AlAsIn2P2 [P-3m1, trigonal] / TM (remark: doubtful: it includes the strain energy of another functional's geometry) / energy of formation -0.12 eV/atom